First-principles data

Pt(Ga) in chalcopyrite CuGaS2 (1 out of 8) was studied in PET-OMat-S (machine-learned potential), where its substitutional energy equals 2.24 eV.

Within GGA-PBEsol, Si substituting for P in LaH6P3O12 [P3] (1 in 9) (remark: doubtful: the cell isn't fully relaxed) is found to have a substitutional energy of 0.98 eV.

Zr(Nb) in C4 Nb1 Ta4 Ti3 [P3m1] (1 out of 4) was studied in HSE06 (remark: doubtful: it includes the strain energy of another functional's geometry), where its substitutional energy equals 0.32 eV.

Within r²SCAN, Au(Cu) in stannite-type Cu2HgSiTe4 (1 out of 8) is found to have a substitutional energy of 0.36 eV.

W(Ru) in marcasite-type RuN2 (1 out of 8) was studied in optB86b-vdW (remark: doubtful: it includes the strain energy of another functional's geometry), where its substitutional energy equals -0.54 eV.

Ti(Hg) in cinnabar-type HgO (1 out of 12) was studied in rVV10, where its substitutional energy equals -6.31 eV.

Bi(Sn) in Nb1 S2 Se2 Sn1 [P-3m1] (1 out of 4) was studied in SevenNet-0 (machine-learned potential) (remark: doubtful: it includes the strain energy of another functional's geometry), where its substitutional energy equals 0.99 eV.

In(Sn) in Na2 S6 Sn2 Zn1 [Fdd2] (1 out of 8) was studied in GGA-PBEsol, where its substitutional energy equals 0.98 eV.

Within HSE06, Zn(Al) in Al1 In2 Sb3 [P1] (1 out of 6) is found to have a substitutional energy of -0.04 eV.

Within r²SCAN+rVV10, Fe substituting for Ir in Sr2IrCoSi2 [P-4m2] (1 in 4) is found to have a substitutional energy of 1.78 eV.

Within GGA-PBEsol, N(S) (6-fold site) in Ca3 S8 Sc3 Zn1 [R-3m] (1 out of 16) is found to have a substitutional energy of 1.18 eV.

Within r²SCAN+rVV10, Ga substituting for Ge in CaNiGe [P4/nmm] (1 in 8) is found to have a substitutional energy of 0.38 eV.

Within HSE06, Si(Al) (site 2 of 3) in Al4 La2 Pd3 Pt1 [P-4m2] (1 out of 16) (remark: doubtful: it includes the strain energy of another functional's geometry) is found to have a substitutional energy of -0.11 eV.

Within HSE06, Ge(Si) (site 1 of 5) in Si9 Sn1 [Cm] (1 out of 27) is found to have a substitutional energy of 0.02 eV.

Within MACE-MPA-0 (machine-learned potential), Bi substituting for Sn (site 2 of 3) in CaNb6Sn6 [P6/mmm] (1 in 18) is found to have a substitutional energy of 0.70 eV.

W(Ag) in delafossite AgInO2 [R-3m] (1 out of 7) was studied in HSE06 (remark: doubtful: it includes the strain energy of another functional's geometry), where its substitutional energy equals 2.51 eV.

Within MS1, Br(S) (site 6 of 10) in S10 Sn2 Ti2 Zr1 [P3m1] (1 out of 30) (remark: doubtful: it includes the strain energy of another functional's geometry) is found to have a substitutional energy of 0.47 eV.

Se(S) (next to 3 Hf and 3 Sc) in C2 Hf1 S2 Sc3 [P3m1] (1 out of 8) was studied in r²SCAN+SOC (remark: doubtful: it includes the strain energy of another functional's geometry), where its substitutional energy equals 0.81 eV.

O(N) in C3 Hf4 Mo1 N2 [R-3m] (1 out of 6) was studied in MS-PBEl (remark: doubtful: it includes the strain energy of another functional's geometry), where its substitutional energy equals -1.59 eV.

Within HSE06, S(P) in Mo3 P1 [C2] (1 out of 8) (remark: doubtful: it includes the strain energy of another functional's geometry) is found to have a substitutional energy of 1.20 eV.

In(Ag) (10-fold site) in Ag3 Te2 [P2] (1 out of 18) was studied in HSE06, where its substitutional energy equals -0.94 eV.

Within HSE06, Sb substituting for Ni in HfNi2Si2 [I4/mmm] (1 in 10) is found to have a substitutional energy of 3.91 eV.

Within r²SCAN, In(Sb) in N1 Pt1 Sb1 Sr2 [P4/mmm] (1 out of 6) is found to have a substitutional energy of 1.45 eV.

Bi(Ti) in tetragonal Mg2TiO4 (1 out of 4) was studied in AM05 (remark: doubtful: it includes the strain energy of another functional's geometry), where its substitutional energy equals 7.68 eV.